DFT results

crystal; symmetry; system; method; remark; result
Hf3Sn; I4/mmm; -; r2SCAN+rVV10; -; "density 12.62 g/cm³; E_hull (compound itself excluded from the hull) 12 meV/atom; E_coh 6.18 eV/atom; DOS(EF) 0.55 per eV per atom"
S3 Sb1 Sc1; Pnma, No. 62; neutral S-site vacancy (V(S)), S-rich; r2SCAN+rVV10; -; ΔEf 2.11 eV
Ag1 B1 O4 Zn2; I-42m, No. 121; -; r2SCAN+rVV10; -; "density 6.33 g/cm³; E_hull (compound itself excluded from the hull) 36 meV/atom; E_coh 4.70 eV/atom"
Cu3 Ge2 Mn2 Se8 Zn1; P-4, No. 81; -; r²SCAN; -; computed band gap 0.00 eV
Hf3P (hafnium phosphide); I-4, No. 82; -; r²SCAN; -; net magnetization 0.00 μB per atom
VAl35As18P18; Pm; -; r2SCANh; the magnetic order is undecided; "largest site-resolved magnetic moment 1.81 μ_B; saturation magnetic polarisation Js 0.01 T"
Tl2HgTe2 (thallium mercury telluride); Pbam, No. 55; -; r2SCANh; -; atomic volume 37.2 A^3/atom
PrInO3; Pnma; -; HSE06; without spin-orbit coupling; smallest HSE06 direct gap between the first and second conduction bands near the band edge (up to 5 eV) 2.22 eV
SrCuP; P63/mmc; temperature: 300; r²SCAN; without scattering by electrons; "maximum directional lattice thermal conductivity at 300 K from the Boltzmann transport equation with r2SCAN 7.18 W/(m K); mean κ_lat at 300 K with no phonon–isotope scattering (r2SCAN phonon BTE) 7.13 W/(m K); lattice thermal conductivity along the a axis at 300 K from the Boltzmann transport equation with r2SCAN 7.18 W/(m K); component of the lattice thermal conductivity tensor along b at 300 K (DFT-r2SCAN, BTE) 7.18 W/(m K); r2SCAN BTE lattice thermal conductivity along c at 300 K 6.64 W/(m K)"
Al2 P1 Sb1; I-42d, No. 122; -; r²SCAN; -; ε∞ (r2SCAN) 9.01
Ho-Ni-Al compound HoNi2Al5; Immm, No. 71; (001) facet, no spin; r²SCAN; -; vacuum work function 3.93 eV
Y3Pt4Si4 (yttrium platinum silicide); Immm, No. 71; (100) facet; r²SCAN; -; vacuum work function 3.94 eV
Li2TcF6 (lithium technetium fluoride); P42/mnm, No. 136; -; r2SCAN+rVV10; the magnetic order is undecided; "largest site-resolved magnetic moment 1.73 μ_B; saturation magnetic polarisation Js 0.00 T; energetic preference for ferromagnetism over the lowest-lying alternative ordering 0.0 meV per magnetic atom"
PdV2O6 (palladium vanadium oxide); C2/c, No. 15; -; r2SCAN+U; -; "computed minimum direct band gap 0.82 eV; computed band gap with SOC 0.80 eV"
Re-Rh-Pt compound Re2RhPt8; C2/m, No. 12; -; r²SCAN; -; bulk modulus B0 289 GPa
Mg4ZnS5 (magnesium zinc sulfide); I-4m2, No. 119; -; r²SCAN; -; bulk modulus B0 63 GPa
Ta3Ru5B2 (tantalum ruthenium boride); P4/mbm, No. 127; N at an interstitial site (N(i)); r²SCAN; -; "binding energy of a single interstitial N atom -0.53 eV; change in cell volume induced by one extra nitrogen atom 7.2 Å3; ΔM_tot of the cell on adding one N atom 0.00 μ_B"
HgSnSe; Cmme; -; r2SCAN+rVV10; -; net magnetization 0.00 μB per atom
Ba2 Ge1 P2; P21/c, No. 14; -; HSE06; -; "computed minimum direct band gap 1.18 eV; computed band gap with SOC 0.94 eV"
VIn7Ga8Sb16; I-42m; -; r2SCAN+rVV10; -; "elastic shear modulus 26 GPa; elastic modulus (E) 66 GPa"
CrB-type yttrium monosilicide; -; (010) facet; r²SCAN; -; γ_surf 1.09 J m⁻²
bismuth tungsten oxide; C2/m, No. 12; -; an optimally tuned hybrid (PBE-based, with a spin-orbit correction); -; offset of the lowest direct gap above the band gap, calculated with the optimally tuned hybrid 0.29 eV
B4 Co19 Si8; C2, No. 5; -; r²SCAN; -; bulk modulus B0 236 GPa
Y2IrO6 (yttrium iridium oxide); P321, No. 150; -; r²SCAN; -; E_form -2.50 eV/atom